With transition-state theory on PBEsol with r²SCAN+rVV10's prefactor, we obtain for an isolated Ru adatom on Mo(110) with 25% Cu in the top layer (remark: not checked against measurements; the added element's arrangement is assumed; the prefactor is assumed, and may be tenfold off) an exchange frequency per pathway with a surface atom at 25 °C of 0.00014 s⁻¹, an exchange frequency per pathway with a surface atom at 100 °C of 0.24 s⁻¹, an exchange frequency per pathway with a surface atom at 250 °C of 1200 s⁻¹ and an exchange frequency per pathway with a surface atom at 400 °C of 130000 s⁻¹.

Calculations on a single W adatom on Cu(111) with Al in a quarter of its top layer with transition-state theory on PBEsol with r²SCAN+rVV10's prefactor (remark: not checked against measurements; functionals disagree on its spin; the added element's arrangement is assumed; the prefactor is assumed, and may be tenfold off) yield an exchange frequency per pathway with a surface atom at 25 °C of 18 s⁻¹, an exchange frequency per pathway with a surface atom at 100 °C of 2800 s⁻¹, an exchange frequency per pathway with a surface atom at 250 °C of 840000 s⁻¹ and an exchange frequency per pathway with a surface atom at 400 °C of 2e+07 s⁻¹.